Computed values

ScAu5 (space group P-62m) by PET-OMAD-S (machine-learned potential) => shear modulus (Hill average) 39.90 GPa, Young's modulus (Hill average) 109.7 GPa, elastic constant C11 212.2 GPa, elastic constant C12 133.4 GPa, elastic constant C13 105.2 GPa, elastic constant C33 202.5 GPa
KHS (potassium hydrosulfide) (space group R3m) by HISS => theoretical band gap 4.9 eV
Hf2ZnN (space group R-3m) by DFT (PBEsol) => density of states within about 0.2 eV of the Fermi level 0.425 states/eV per atom, mean Fermi velocity 4.317 10⁵ m/s, shear modulus (Hill average) 87.06 GPa, Young's modulus (Hill average) 219.6 GPa, elastic constant C11 302.1 GPa, elastic constant C12 67.01 GPa
WMo3S6Te2 (space group P3m1) by DSH => theoretical widest gap near the Fermi level 0.805 eV, theoretical gap between filled and empty levels 0.805 eV
Pt9Zn2In (space group P4/mmm), neutral Pt vacancy (site 1 of 4), 24-atom cell, from the pure elements by DFT (r2SCAN) => formation energy 1.1 eV
V3Al (space group Pm-3n), Be substituting for Al, 1 in 8 by DFT (PBEsol) => density of states within about 0.4 eV of the Fermi level 1.450 states/eV per atom
ScZrGa4 (space group Imm2) by DFT (r2SCAN) => formation energy -0.6 eV/atom
FeIr3 (space group Pm-3m), Ni substitutional on Fe, 1/8 substitution by rev-vdW-DF2 (remark: doubtful) => density of states within about 0.4 eV of the Fermi level 1.350 states/eV per atom, spin polarisation near the Fermi level 17.51 %, net spin moment of the cell 15.4 μB, largest spin moment on one atom 2.238 μB